Simulation summary

Within LDA, CrO₃ (space group Ama2, No. 40) (+0.8% biaxial strain in the (010) plane) is found to have a strain energy Es of 0.323 meV per atom and a mean in-plane stress σ∥ (positive = tensile) of 0.511 GPa.